Within PW91, the (10-10) surface of In5GaP6 in P31m (6.2 Å film) (remark: doubtful: it includes the strain energy of another functional's geometry) is found to have an E_surf of 0.6 J/m^2.
The (11-20) surface of CoAuAl3 in P3m1 (6.1 Å film) was studied in LDA, where its vacuum work function equals 4.8 eV.